{"compound": "Ga₂O₃ with an amorphous structure", "system": "Ga atom (neighbours O at 1.84, 1.86 and 1.87 Å; H at 1.52 Å; nearest metal Ga at 3.18 Å; 1.52 Å from the defect) at an O vacancy holding two H (charge 0; as two H on metals; the missing O was bonded to 3 Ga; nearest metals Ga at 1.9 Å, Ga at 2.2 Å, Ga at 2.6 Å, Ga at 2.7 Å and Ga at 2.9 Å)", "method": "r2SCAN ΔSCF", "remark": "not checked against measurements; a learned potential made the glass", "Ga 2p XPS binding energy shift vs. the mean over Ga atoms in the defect-free film [eV]": -0.62}
{"compound": "a-GaZnO (Ga:Zn = 5:1)", "system": "Ga atom (with a share of the trapped electrons; neighbours O at 1.94, 1.96 and 1.98 Å; nearest metal Ga at 2.87 Å; 1.65 Å from the defect) at an O vacancy (charge 0; the missing O was bonded to 3 Ga; nearest metals Ga at 1.6 Å, Ga at 1.7 Å, Ga at 2.1 Å, Zn at 2.8 Å and Ga at 3.0 Å)", "method": "LAK ΔSCF on r2SCAN geometries", "remark": "not checked against measurements; a learned potential made the glass", "Ga 2p XPS binding energy shift vs. the mean over Ga atoms in the defect-free film [eV]": -0.75}
{"compound": "a-InGaO (In:Ga = 1:1)", "system": "Ga atom (neighbours O at 1.81, 1.82 and 1.83 Å; H at 1.74 Å; nearest metal Ga at 2.90 Å; 1.74 Å from the defect) at an O vacancy holding one H (charge +1; as H on metal; the missing O was bonded to 1 In and 2 Ga; nearest metals Ga at 1.9 Å, Ga at 1.9 Å, In at 2.4 Å, In at 3.4 Å and Ga at 3.5 Å)", "method": "r2SCAN ΔSCF", "remark": "not checked against measurements; a learned potential made the glass; without the cell's charged background, about 0.2 eV higher per unit of positive charge", "Ga 2p XPS binding energy shift vs. the mean over Ga atoms in the defect-free film [eV]": 0.43}
{"compound": "amorphous Ga-Zn oxide (Ga:Zn = 1:2)", "system": "metal with a share of the trapped electrons at an O vacancy holding one H (charge -1; with two electrons trapped on metals)", "method": "LAK ΔSCF on r2SCAN geometries", "remark": "not checked against measurements; a learned potential made the glass; without the cell's charged background, about 0.2 eV higher per unit of positive charge; some sites may ionize in a larger cell; some sites include a lasting rearrangement of the glass; most sites are probably less stable than at charge +1", "ΔE_B(Ga 2p) relative to the Ga average in the defect-free film (mean of 18 sites where the atom is Ga) [eV]": -0.56, "lower end of the range of Ga 2p binding-energy shifts ΔE_b at 18 Ga sites (zero at the Ga mean of the film without defects) [eV]": -1.14, "Ga 2p binding energy minus its mean over Ga atoms in the defect-free film, highest of 18 sites where the atom in question is Ga [eV]": 0.14, "ΔE_B(Zn 2p) relative to the Zn average in the defect-free film (mean of 25 sites where the atom is Zn) [eV]": -0.11, "lower end of the range of Zn 2p binding-energy shifts ΔE_b at 25 Zn sites (zero at the Zn mean of the film without defects) [eV]": -0.69, "Zn 2p binding energy minus its mean over Zn atoms in the defect-free film, highest of 25 sites where the atom in question is Zn [eV]": 0.52}
{"compound": "a-GaZnO (Ga:Zn = 2:1)", "system": "Ga atom (with a share of the trapped electrons; neighbours O at 1.88, 1.89, 2.17 and 2.28 Å; nearest metal Zn at 2.30 Å; 2.79 Å from the defect) at an O vacancy holding one H (charge -1; as H on metal; the missing O was bonded to 3 Ga; nearest metals Ga at 1.5 Å, Ga at 2.0 Å, Zn at 2.7 Å, Ga at 2.8 Å and Zn at 3.4 Å)", "method": "HSE06 ΔSCF on r2SCAN geometries", "remark": "not checked against measurements; a learned potential made the glass; metals trap two of the electrons; without the cell's charged background, about 0.2 eV higher per unit of positive charge", "Ga 2p XPS binding energy shift vs. the mean over Ga atoms in the defect-free film [eV]": -1.08}
{"compound": "a-InGaO (In:Ga = 1:2)", "system": "Ga atom (with a share of the trapped electrons; neighbours O at 1.88, 1.96 and 2.00 Å; nearest metal In at 2.77 Å; 1.57 Å from the defect) at an O vacancy holding one H (charge -1; as H on metal; the missing O was bonded to 3 Ga; nearest metals Ga at 1.6 Å, In at 2.2 Å, Ga at 2.3 Å, Ga at 2.9 Å and Ga at 3.4 Å)", "method": "r2SCAN ΔSCF", "remark": "not checked against measurements; a learned potential made the glass; metals trap two of the electrons, and in HSE06 such forms are almost never as stable as charge +1; without the cell's charged background, about 0.2 eV higher per unit of positive charge", "Ga 2p XPS binding energy shift vs. the mean over Ga atoms in the defect-free film [eV]": -0.66}
{"compound": "amorphous multicomponent oxide with In, Ga and Zn cations in a mole ratio of 10:1:1", "system": "Ga atom (neighbours O at 1.81, 1.85, 1.86 and 1.87 Å; nearest metal In at 3.11 Å), pristine, quenched model 5", "method": "r2SCAN ΔSCF", "remark": "not checked against measurements; a learned potential made the glass", "Ga 2p XPS binding energy shift vs. the mean over Ga atoms in the defect-free film [eV]": 0.06}
{"compound": "a-InGaO (In:Ga = 1:5)", "system": "Ga atom (neighbours O at 1.85, 1.89, 1.93, 1.97 and 2.00 Å; nearest metal Ga at 2.91 Å), pristine, quenched model 8", "method": "HSE06 ΔSCF on r2SCAN geometries", "remark": "not checked against measurements; a learned potential made the glass", "Ga 2p XPS binding energy shift vs. the mean over Ga atoms in the defect-free film [eV]": -0.02}
{"compound": "amorphous In-Ga-Zn oxide (In:Ga:Zn = 2:1:2)", "system": "random atom, defect-free", "method": "LAK ΔSCF on r2SCAN geometries", "remark": "not checked against measurements; a learned potential made the glass", "Ga 2p BE shift vs. the defect-free film's Ga mean (average of 14 sites) [eV]": -0.05, "shift in Ga 2p core-electron binding energy (ΔCEBE) from the Ga average of the film without defects, minimum of 14 sites [eV]": -0.37, "Ga 2p BE shift vs. the defect-free film's Ga mean (highest of 14 sites) [eV]": 0.29, "intersite spread in the chemical shift of the Ga 2p photoelectron binding energy (1σ, 14 sites) [eV]": 0.18, "Ga 2p core-level shift (CLS) averaged over the 10 sites with 4 O as bonded neighbours and referenced to the mean Ga binding energy in the defect-free film [eV]": -0.02, "Ga 2p core-level shift (CLS) averaged over the 4 sites with 5 O as bonded neighbours and referenced to the mean Ga binding energy in the defect-free film [eV]": -0.12}
{"compound": "amorphous multicomponent oxide with In, Ga and Zn cations in a mole ratio of 3:1:2", "system": "nearest metal to an H on metal at interstitial H (charge -1)", "method": "HSE06 ΔSCF on r2SCAN geometries", "remark": "not checked against measurements; a learned potential made the glass; without the cell's charged background, about 0.2 eV higher per unit of positive charge; some sites aren't minima in HSE06; some sites include a lasting rearrangement of the glass; most sites probably have a lower form", "ΔE_B(Ga 2p) relative to the Ga average in the defect-free film (mean of 5 sites where the atom is Ga) [eV]": -0.05, "lower end of the range of Ga 2p binding-energy shifts ΔE_b at 5 Ga sites (zero at the Ga mean of the film without defects) [eV]": -0.36, "Ga 2p binding energy minus its mean over Ga atoms in the defect-free film, highest of 5 sites where the atom in question is Ga [eV]": 0.21, "ΔE_B(Zn 2p) relative to the Zn average in the defect-free film (mean of 13 sites where the atom is Zn) [eV]": 0.03, "lower end of the range of Zn 2p binding-energy shifts ΔE_b at 13 Zn sites (zero at the Zn mean of the film without defects) [eV]": -0.42, "Zn 2p binding energy minus its mean over Zn atoms in the defect-free film, highest of 13 sites where the atom in question is Zn [eV]": 0.55}
{"compound": "amorphous Ga-Zn oxide (Ga:Zn = 1:1)", "system": "Ga atom (neighbours O at 1.81, 1.83 and 1.94 Å; H at 1.61 Å; nearest metal Ga at 3.05 Å; 1.61 Å from the defect) at an O vacancy holding two H (charge 0; as two H on metals; the missing O was bonded to 1 Ga and 2 Zn; nearest metals Ga at 1.8 Å, Zn at 2.0 Å, Zn at 2.1 Å, Zn at 2.8 Å and Zn at 3.7 Å)", "method": "HSE06 ΔSCF on r2SCAN geometries", "remark": "not checked against measurements; a learned potential made the glass", "Ga 2p XPS binding energy shift vs. the mean over Ga atoms in the defect-free film [eV]": 0.33}
{"compound": "amorphous multicomponent oxide with In, Ga and Zn cations in a mole ratio of 1:2:1", "system": "Ga atom (with a share of the trapped electrons; neighbours O at 1.91, 1.91 and 1.95 Å; nearest metal Ga at 2.48 Å; 1.52 Å from the defect) at an O vacancy (charge 0; the missing O was bonded to 1 In and 2 Ga; nearest metals Ga at 1.5 Å, Ga at 1.8 Å, In at 2.9 Å, In at 2.9 Å and Zn at 3.2 Å)", "method": "r2SCAN ΔSCF", "remark": "not checked against measurements; a learned potential made the glass", "Ga 2p XPS binding energy shift vs. the mean over Ga atoms in the defect-free film [eV]": -0.49}
{"compound": "a-InGaO (In:Ga = 2:1)", "system": "Ga atom (neighbours O at 1.83, 1.86, 1.88, 1.98 and 2.28 Å; nearest metal Ga at 2.88 Å; 2.76 Å from the defect) at interstitial H (charge +1; as a hydroxyl; nearest metals Ga at 2.4 Å, In at 2.6 Å, Ga at 2.7 Å, In at 2.7 Å and Ga at 2.8 Å)", "method": "LAK ΔSCF on r2SCAN geometries", "remark": "not checked against measurements; a learned potential made the glass; without the cell's charged background, about 0.2 eV higher per unit of positive charge", "Ga 2p XPS binding energy shift vs. the mean over Ga atoms in the defect-free film [eV]": 0.35}
{"compound": "amorphous Al2O3 on amorphous InGaZnO4", "system": "Ga atom (bonded to 4 O at 1.80 to 1.91 Å; 4.6 Å from the defect's centre; 4.5 Å into the amorphous InGaZnO4 from the interface) at an O vacancy with added H (charge +3; 1.6 Å into the amorphous InGaZnO4 from the interface) in a stack", "method": "PBEsol ΔSCF on HSE06 geometries", "remark": "atoms' shifts narrowly missed their lab check; one small model of the interface; includes a wider rearrangement of the stack; an unsure alignment; atoms move off their sites; the passivant doesn't stay bonded at the defect", "Ga 2p core-electron binding energy shift (ΔCEBE), zeroed at the interior average of the amorphous InGaZnO₄ film without the defect [eV]": 0.76, "initial-state Ga 2p CLS vs. the mean line of the defect-free a-InGaZnO₄ interior [eV]": 0.85, "final-state contribution to the Ga 2p core-level shift relative to the mean line inside defect-free amorphous InGaZnO₄ [eV]": -0.09}
{"compound": "amorphous multicomponent oxide with In, Ga and Zn cations in a mole ratio of 4:1:1", "system": "Ga atom (with a share of the trapped electrons; neighbours O at 1.86, 1.88 and 2.00 Å; nearest metal Zn at 2.44 Å; 4.07 Å from the defect) at interstitial H (charge -1; as a hydroxyl; nearest metals Zn at 2.4 Å, In at 2.7 Å, In at 3.1 Å, Ga at 3.1 Å and Ga at 3.2 Å)", "method": "LAK ΔSCF on r2SCAN geometries", "remark": "not checked against measurements; a learned potential made the glass; it may ionize in a larger cell; metals trap two of the electrons, and in HSE06 such forms are almost never as stable as charge +1; includes a lasting rearrangement of the glass; without the cell's charged background, about 0.2 eV higher per unit of positive charge", "Ga 2p XPS binding energy shift vs. the mean over Ga atoms in the defect-free film [eV]": -0.93}
{"compound": "amorphous multicomponent oxide with In, Ga and Zn cations in a mole ratio of 1:4:1", "system": "Ga atom (neighbours O at 1.94, 1.95, 1.99, 2.13 and 2.14 Å; H at 1.66 Å; nearest metal Zn at 2.63 Å; 1.66 Å from the defect) at an O vacancy holding two H (charge 0; as two H on metals; the missing O was bonded to 3 Ga and 1 Zn; nearest metals Ga at 1.7 Å, Ga at 2.0 Å, Ga at 2.4 Å, Zn at 2.7 Å and Ga at 3.5 Å)", "method": "r2SCAN ΔSCF", "remark": "not checked against measurements; a learned potential made the glass", "Ga 2p XPS binding energy shift vs. the mean over Ga atoms in the defect-free film [eV]": -0.40}
{"compound": "amorphous multicomponent oxide with In, Ga and Zn cations in a mole ratio of 1:3:6", "system": "Ga atom (with a share of the trapped electrons; neighbours O at 1.88, 1.88 and 1.93 Å; nearest metal Zn at 2.52 Å; 1.69 Å from the defect) at an O vacancy holding one H (charge -1; as H on metal; the missing O was bonded to 1 Ga and 3 Zn; nearest metals Zn at 1.5 Å, Ga at 1.7 Å, Zn at 2.0 Å, Zn at 2.3 Å and Ga at 3.4 Å)", "method": "LAK ΔSCF on r2SCAN geometries", "remark": "not checked against measurements; a learned potential made the glass; metals trap two of the electrons, and in HSE06 such forms are almost never as stable as charge +1; without the cell's charged background, about 0.2 eV higher per unit of positive charge", "Ga 2p XPS binding energy shift vs. the mean over Ga atoms in the defect-free film [eV]": -0.66}
{"compound": "SiO2 on the polar faces of GaN", "system": "Ga atom (bonded to 3 O at 1.77 to 1.95 Å and 1 N at 1.95 Å; 2.4 Å from the defect's centre; 1.2 Å into the amorphous SiO2 from the interface at the N face (000-1) of GaN) at interstitial H (charge +1; 3.4 Å into the amorphous SiO2 from the interface at the N face (000-1) of GaN) in a stack", "method": "r2SCAN ΔSCF on HSE06 geometries", "remark": "atoms' shifts narrowly missed their lab check; one small model of the interface", "XPS binding-energy shift of Ga 2p from the same atom's defect-free value [eV]": 1.37}
{"compound": "InGaZnO₄ (amorphous, low density, 5.24 g/cm³)", "system": "Ga atom (with a share of the trapped electrons; neighbours O at 1.90, 1.91 and 1.96 Å; nearest metal Zn at 2.47 Å; 1.47 Å from the defect) at an O vacancy holding one H (charge -1; as H on metal; the missing O was bonded to 1 In, 1 Ga and 1 Zn; nearest metals Ga at 1.5 Å, Zn at 1.7 Å, In at 2.3 Å, Zn at 3.0 Å and Zn at 3.3 Å)", "method": "LAK ΔSCF on r2SCAN geometries", "remark": "not checked against measurements; a learned potential made the glass; it may ionize in a larger cell; metals trap two of the electrons, and in HSE06 such forms are almost never as stable as charge +1; without the cell's charged background, about 0.2 eV higher per unit of positive charge", "Ga 2p XPS binding energy shift vs. the mean over Ga atoms in the defect-free film [eV]": -0.67}
{"compound": "Al₀.₂₅Ga₀.₇₅N coherently grown on (0001)-oriented GaN", "system": "Ga atom (bonded to 3 N at 1.95 to 2.00 Å; 1.9 Å from the defect's centre; 6.1 Å into the GaN from the interface at the Ga face (0001) of GaN) at an N vacancy (charge 0; spin moment 1 μB; 6.2 Å into the GaN from the interface at the N face (000-1) of GaN) in a stack", "method": "HSE06 ΔSCF", "remark": "atoms' shifts narrowly missed their lab check; one small model of the interface; the alloy is an ordered stand-in; the mean of any spin-split line", "XPS binding-energy shift of Ga 2p from the same atom's defect-free value [eV]": -0.23}
{"compound": "(110) In₀.₅Ga₀.₅As capped with Al₂O₃", "system": "Ga atom (bonded to 1 F at 1.92 Å and 3 As at 2.43 to 2.57 Å; bonded to the added F; 1.4 Å into the In0.5Ga0.5As from the interface) at an As dangling bond (backed by two Ga and one In) with added F (charge -2; 1.7 Å into the In0.5Ga0.5As from the interface) in a stack", "method": "r2SCAN ΔSCF on HSE06 geometries", "remark": "atoms' shifts narrowly missed their lab check; one small model of the interface; the alloy is an ordered stand-in; the passivant doesn't stay bonded at the defect; the defect has rebonded away from its first site", "XPS binding-energy shift of Ga 2p from the same atom's defect-free value [eV]": -1.08}
{"compound": "amorphous In-Ga-Zn oxide (In:Ga:Zn = 3:2:1)", "system": "Ga atom (neighbours O at 1.82, 1.83 and 1.90 Å; H at 1.57 Å; nearest metal In at 3.19 Å; 1.57 Å from the defect) at an O vacancy holding one H (charge -1; as H on metal; the missing O was bonded to 1 In and 2 Ga; nearest metals Ga at 1.8 Å, In at 2.4 Å, Ga at 2.8 Å, In at 3.4 Å and Ga at 3.5 Å)", "method": "r2SCAN ΔSCF", "remark": "not checked against measurements; a learned potential made the glass; it may ionize in a larger cell; metals trap two of the electrons, and in HSE06 such forms are almost never as stable as charge +1; without the cell's charged background, about 0.2 eV higher per unit of positive charge", "Ga 2p XPS binding energy shift vs. the mean over Ga atoms in the defect-free film [eV]": -0.32}
{"compound": "amorphous In-Ga-Zn oxide (In:Ga:Zn = 2:3:1)", "system": "Ga atom (with a share of the trapped electrons; neighbours O at 1.84, 1.88 and 1.88 Å; nearest metal In at 2.51 Å; 3.6 Å from the defect) at interstitial H (charge -1; as a hydroxyl; nearest metals Zn at 2.3 Å, Zn at 2.4 Å, In at 2.6 Å, Ga at 2.6 Å and Ga at 2.7 Å)", "method": "r2SCAN ΔSCF", "remark": "not checked against measurements; a learned potential made the glass; metals trap two of the electrons, and in HSE06 such forms are almost never as stable as charge +1; includes a lasting rearrangement of the glass; without the cell's charged background, about 0.2 eV higher per unit of positive charge", "Ga 2p XPS binding energy shift vs. the mean over Ga atoms in the defect-free film [eV]": -0.73}
{"compound": "ZB gallium monoarsenide", "system": "Cu incorporated on the Ga sublattice complexed with an As monovacancy (CuGa–VAs), charge -1, atom: Ga with 3 As at 2.51 to 2.62 Å and 1 Ga at 2.95 Å, 2.0 Å from the defect", "method": "r2SCAN ΔSCF", "remark": "such values missed their lab check, which had only other elements; one k-point can split like atoms by about 0.3 eV", "binding-energy shift of the Ga 2p photoemission peak from its position in the defect-free material [eV]": -0.39, "initial-state component of the gallium 2p XPS chemical shift, referenced to the defect-free host [eV]": -0.25, "final-state term of the Ga 2p CLS (referenced to the defect-free bulk) [eV]": -0.14}